Simulation summary

According to r2SCAN meta-GGA, AgSiAs in R3m, no. 160 (remark: doubtful) has a hole effective mass (harmonic mean over directions) of 0.262 m_0.

At the OFR2 level, RbCsCaH4 in I4mm, no. 107 shows a hole effective mass (harmonic mean over directions) of 1.196 m_0.

According to DFT-LDA, Cs5AuO2Se in P4/mmm, no. 123 (remark: doubtful) has a hole effective mass (harmonic mean over directions) of 1.593 m_0.

According to DFT (PBEsol), ordered MgIn0.5Ga1.5O4 in R-3m, no. 166 (remark: doubtful: two programs disagree under PBEsol) has a hole effective mass (harmonic mean over directions) of 1.511 m_0.

At the r2SCAN meta-GGA level, ordered Ba2SiSe0.5S3.5 in P1, no. 1 shows a hole effective mass (harmonic mean over directions) of 0.807 m_0, a highest Gamma-point phonon wavenumber of the calculated cell of 534.0 cm^-1 and a mixing enthalpy with respect to P21/m Ba2SiSe4 and P21/m Ba2SiS4 of 7.469 meV atom⁻¹.

At the TASK level, Al2NP in Pmn2_1, no. 31 shows a hole effective mass (harmonic mean over directions) of 0.434 m_0.

According to mTASK, ordered Cd0.5Hg0.5Te0.5Se0.5 in Cm, no. 8 has a hole effective mass (harmonic mean over directions) of 0.160 m_0.

At the r2SCAN meta-GGA level, Cs3Rb3Cl2Br4 in C2, no. 5 (remark: doubtful) shows a hole effective mass (harmonic mean over directions) of 2.003 m_0.

According to r2SCAN meta-GGA, La3Au3SbAs2H3 in R3, no. 146 has a hole effective mass (harmonic mean over directions) of 0.226 m_0, a highest Gamma-point phonon wavenumber of the calculated cell of 1310 cm^-1 and a mixing enthalpy with respect to P3m1 LaAuAsH and P3m1 LaAuSbH of 3.331 meV atom⁻¹.

At the DFT (PBEsol) level, Sn4PN7 in R3, no. 146 (remark: doubtful) shows a hole effective mass (harmonic mean over directions) of 0.487 m_0.

At the r2SCAN meta-GGA level, BeCdGe2P4 in I-4, no. 82 shows a hole effective mass (harmonic mean over directions) of 0.247 m_0, a GH of 51.58 GPa, a Hill Young's modulus EH of 127.9 GPa, a C11 of 129.8 GPa and a C12 of 56.20 GPa.

According to DFT (PBEsol), Sr4ZnO5 in I4, no. 79 (remark: doubtful) has a hole effective mass (harmonic mean over directions) of 1.462 m_0.

According to WC, wolframite-type gallium niobate (remark: doubtful) has a hole effective mass (harmonic mean over directions) of 2.041 m_0.

According to HLE17, ordered Mg0.4Cd0.4Zn0.2Te in R3m, no. 160 has a hole effective mass (harmonic mean over directions) of 0.388 m_0.

At the HSE12 level, In5As3S3 in Pmm2, no. 25 shows a hole effective mass (harmonic mean over directions) of 0.223 m_0.

At the r2SCAN+D4 level, CaHP in Pnma, no. 62 shows a hole effective mass (harmonic mean over directions) of 0.354 m_0.

At the DFT (PBEsol) level, CsYIn2I5Br in P1 shows a hole effective mass (harmonic mean over directions) of 0.648 m_0, a GH of 1.65 GPa, a Hill Young's modulus EH of 4.71 GPa, a highest Gamma-point phonon wavenumber of the calculated cell of 170.9 cm^-1, a mixing enthalpy with respect to R3 CsYIn2Br6 and R3 CsYIn2I6 of -0.143 meV atom⁻¹ and a Poisson's ratio (Voigt–Reuss–Hill average) of 0.424.

According to DFT (PBEsol), Pb2TiSiO6 in P4/mmm, no. 123 has a hole effective mass (harmonic mean over directions) of 0.383 m_0, a GH of 111.5 GPa, a Hill Young's modulus EH of 281.4 GPa, a Poisson's ratio (Voigt–Reuss–Hill average) of 0.263 and a polycrystalline longitudinal sound velocity of 6.297 km s⁻¹.

According to optB88-vdW, H2HgF4 in C2/m (remark: doubtful) has a hole effective mass (harmonic mean over directions) of 3.785 m_0.

According to DFT (PBEsol), CsCdGaCl6 in P312, no. 149 (remark: doubtful) has a hole effective mass (harmonic mean over directions) of 3.231 m_0.

According to DFT (PBEsol), Rb2KAu3Bi2 in R-3m has a hole effective mass (harmonic mean over directions) of 0.404 m_0.

According to r2SCAN+D3(BJ), HfTeHBr in R3m, no. 160 has a hole effective mass (harmonic mean over directions) of 0.688 m_0.

According to r2SCAN+D3(BJ), ordered Na0.5Li0.5MgI3 in Cm, no. 8 (remark: doubtful) has a hole effective mass (harmonic mean over directions) of 2.251 m_0.

At the r2SCAN+D3(BJ) level, CaCd2Al2Se6 in P1 shows a hole effective mass (harmonic mean over directions) of 1.270 m_0.